[r²SCAN+rVV10] AlN(0001) with three F for every four top Al atoms, top Al atom (originally bonded to 3 N and 3 F) carrying 2 OCH3 (the surface has 2 F fewer), simulation cell with a 1.33 nm² cross-section parallel to the surface (remark: a state may be metastable; the polar slab has an unscreened field): Bader charge of the Al atom = 2.52 e, total Bader charge of the ligands = -1.72 e, outward displacement of the Al atom = -0.15 Å, length of the Al atom's shortest bond to the surface = 1.85 Å, number of the Al atom's remaining bonds to the surface = 3
[r²SCAN+rVV10] α-AlF3(01-12) at the hexacoordinated surface site, top Al atom (originally bonded to 6 F) carrying 2 NH2 (the surface has 2 F fewer), simulation cell with a 1.92 nm² cross-section parallel to the surface: Bader charge of the Al atom = 2.59 e, total Bader charge of the ligands = -1.54 e, outward displacement of the Al atom = -0.19 Å, length of the Al atom's shortest bond to the surface = 1.77 Å, number of the Al atom's remaining bonds to the surface = 3
[r²SCAN+rVV10] fluorinated alpha-Al2O3(0001), 10.2 F/nm², top Al atom (originally bonded to 3 F and 3 O) carrying 3 CH3COO (the surface has 3 F fewer), rebuilt surface, 1.37 nm² simulation cell (remark: the surface has many rebuilt forms, and lower ones may exist): Bader charge of the Al atom = 2.61 e, total Bader charge of the ligands = -2.57 e, outward displacement of the Al atom = 0.14 Å, length of the Al atom's shortest bond to the surface = 1.84 Å, number of the Al atom's remaining bonds to the surface = 3
[r²SCAN] cubic Y2O3 (Ia-3), Al on Y's site, on the 8a site with 6 O neighbours at a mean 2.28 Å (remark: this charge state isn't settled; may be far off, from a poor partition): Bader charge of the Al atom (defect charge +3) = 2.56 e